With r2SCAN, we obtain for the symmetrical Σ = 9 [1-10] (114) tilt boundary in f.c.c. Cu (remark: a lower structure may exist) a shortest Cu-Cu distance of 2.41 Å.